Within r²SCAN, the Mg3MnNi8(11-20) surface in R3m is found to have a surface formation energy of 1.91 J/m^2.

Within r²SCAN, the defect chalcopyrite HgGa2S4(102) surface in I-4 is found to have a surface formation energy of 0.52 J/m^2.

Within r²SCAN, the CoNiGa2(331) surface in Fm-3m is found to have a surface formation energy of 1.60 J/m^2.

the Sc4SbTe4(101) surface in C2/m was studied in r²SCAN+rVV10, where its surface formation energy equals 0.57 J/m^2.

the MgZnS2(210) surface in Pna2_1 was studied in r²SCAN+rVV10, where its surface formation energy equals 0.67 J/m^2.

Within r²SCAN+rVV10, the Pb18TiGeO22(112) surface in I4 (remark: may be polar) is found to have a surface formation energy of 0.60 J/m^2.

The (110) surface of TbNi2B2C in I4/mmm (no spin) was studied in r²SCAN, where its surface formation energy equals 1.90 J/m^2.

Within r²SCAN+rVV10, the AgSn2Se3(112) surface in Immm is found to have a surface formation energy of 0.46 J/m^2.

Within r²SCAN, the (1-10) surface of Li3Cu8 in P-1 is found to have a surface formation energy of 1.11 J/m^2.

the KBiO2(110) surface in C2/c was studied in r²SCAN, where its surface formation energy equals 0.30 J/m^2.

the InTe(11-20) surface in R3m was studied in r²SCAN+rVV10, where its surface formation energy equals 0.62 J/m^2.

The (110) surface of Ba2MgAs2 in Ibam was studied in r²SCAN, where its surface formation energy equals 0.59 J/m^2.

Within r²SCAN+rVV10, the (40-1) surface of Cd2Sn2SbAs3 in C2 is found to have a surface formation energy of 0.65 J/m^2.

Within r²SCAN+rVV10, the (001) surface of Tl9SmTe6 in I4/m is found to have a surface formation energy of 0.28 J/m^2.

the KSrTbWO6(110) surface in F-43m was studied in r²SCAN, where its surface formation energy equals 1.24 J/m^2.

the Zn3Sb2(211) surface in P4_2/nmc was studied in r²SCAN+rVV10, where its surface formation energy equals 0.51 J/m^2.

Within r²SCAN, the (301) surface of SrTi7Ta8C16 in P-1 is found to have a surface formation energy of 1.31 J/m^2.

Within r²SCAN, the LaScPd2Ge2(10-13) surface in P-3m1 is found to have a surface formation energy of 1.27 J/m^2.

Within r²SCAN, the Mg3In2Ge3(100) surface in Pnma (same orientation, cut at a different position) is found to have a surface formation energy of 0.57 J/m^2.

Within r²SCAN, the Ti4MoIr3(114) surface in I4/mmm is found to have a surface formation energy of 2.45 J/m^2.

Within r²SCAN, the LaAlTeO6(2-1-12) surface in P312 is found to have a surface formation energy of 1.27 J/m^2.

Within r²SCAN+rVV10, the Hg2ZnSe3(010) surface in Cc is found to have a surface formation energy of 0.37 J/m^2.

Within GGA-PBEsol, the (101) surface of Ti3B2 in P4/mbm is found to have a surface formation energy of 2.83 J/m^2.

Within r²SCAN+rVV10, the tetragonal PdS(352) surface (remark: may be polar) is found to have a surface formation energy of 1.21 J/m^2.